Calculated properties

According to DFT (PBE), monoclinic CoPtSi2 (space group P2_1, no. 4) has a ⟨d_NN⟩ (Pt site, 13-fold coordination) of 2.717 angstrom.